{"formula": "trigonal TiSiC₂", "sg": "P3m1", "case": "under uniaxial strain of +1% in the [0001] direction", "xc": "GGA-PBE", "remark": "without LO-TO splitting", "highest optical phonon frequency at Γ [1/cm]": 711}
{"formula": "hexagonal TaTiAl₆", "sg": "P6̄m2", "xc": "PET-MAD-S 1.6 (machine-learned potential)", "remark": "without LO-TO splitting", "highest optical phonon frequency at Γ [1/cm]": 385}
{"formula": "IrCuAl6", "sg": "P-6m2", "xc": "PET-OMat-S (machine-learned potential)", "remark": "without LO-TO splitting", "highest optical phonon frequency at Γ [1/cm]": 378}
{"formula": "tetragonal HfZr₂TiSe₈", "sg": "I4̄2m", "xc": "MACE-MPA-0 (machine-learned potential)", "remark": "without LO-TO splitting", "highest optical phonon frequency at Γ [1/cm]": 239}